First-principles data

[r2SCAN+rVV10] lanthanum tantalate (100)/zirconium oxysulfide (110): work of separation = 1.73 J/m², shortest distance across = 2.21 Å, interface dipole = -1.38 eV
[r2SCAN+rVV10] iridium(110)/LaAsTe(001) (remark: this method failed a lab check: work of separation): work of separation = 2.71 J/m²
[r2SCAN+rVV10] K(110) on CoSi2(111) (fluorite structure): work of separation = 1.30 J/m², work of adhesion (at most twice the metal's surface energy) = 0.26 J/m², contact angle = 0 degrees, spacing = 2.50 Å
[r2SCAN+rVV10] titanium aluminide (101)/yttrium tantalate (010) (remark: this method failed its lab check): work of separation = 1.46 J/m², work of adhesion (at most twice the metal's surface energy) = 1.46 J/m², contact angle = 107 degrees